* amorphous InGaZnO4, O atom (bonded to 1 In, 1 Ga and 1 Zn; to 2 In, 1 Ga and 1 Zn without the defect; 2.57 Å from the defect) at an O vacancy holding one H (charge -1; as H on metal; the missing O was bonded to 3 In and 1 Ga; nearest metals Ga at 2.0 Å, Ga at 2.2 Å, In at 2.3 Å, In at 2.3 Å and In at 2.9 Å): DFT-r2SCAN (remark: such values missed their lab check; a learned potential made the glass; metals trap two of the electrons, and in HSE06 such forms are almost never as stable as charge +1; includes a lasting rearrangement of the glass) quadrupole coupling C_Q of ¹⁷O 5.09 MHz, field-gradient asymmetry η 0.41